First-principles data

## Sr2YSbO6 in P21/c, Cl substituting for O (site 3 of 3), 1 in 24
AM05 results
remark: doubtful
total spin magnetic moment of the cell: 0.111 μ_B
maximum atom-resolved spin moment: 0.029 μ_B